Formula & Symmetry & Case & Theory & Result \\
\hline
Pd₅Cu₄ & I4/mmm & - & r²SCAN & average volume per atom 13.5 Å³/atom \\
ScPtAgIn & - & (110) thin film, thickness of about 12 Å, with substitution of the outermost Ag by Hg & r²SCAN & electron work function 4.23 eV \\